Within r²SCAN, HfCo6Pd8 (P-3, No. 147) (remark: the magnetic order is undecided) is found to have a maximum local magnetic moment of 2.02 μB, a μ_0M_s of 0.66 T, an absolute spin polarisation at the Fermi level of 50 % and an energy of the lowest non-ferromagnetic order relative to the ferromagnetic state of 1 meV per magnetic atom.